DFT results

Formula  Symmetry  System  Theory  Remark  Reciprocal of the direction-averaged inverse hole effective mass [m_0]
ScAlInGaO6  R3  -  DFT (PBEsol)  doubtful  3.893
Sb₆SSe₄Te₄  No. 8  nanosheet, layer count 2  r²SCAN+D3(BJ)  doubtful  0.684
CdZnSb₃I  No. 9  -  DFT-LDA  doubtful  0.587
Cs₂PdHgICl₅  No. 107  -  PW91  -  0.629
HfGeSnSiO₈  No. 119  -  DFT-LDA  doubtful  1.793
CdHg3I8  Pmm2  -  DFT-LDA  -  0.442
BaPbF₂ClI  No. 6  -  PBE+D3(BJ)  doubtful  1.232
Ca₂WMoO₈  No. 82  -  DFT (PBE)  -  2.260
YScTa₂O₈  No. 3  -  DFT (PBEsol)  doubtful  2.814
beta-gallium(II) selenide  No. 194  nanosheet, layer count 3  PBE+D3(BJ)  -  1.797
orthorhombic silicon phosphide  -  nanosheet, layer count 2  rev-vdW-DF2  -  1.869
zirconium germanate (ZrGeO₄)  No. 65  -  SCAN  -  1.684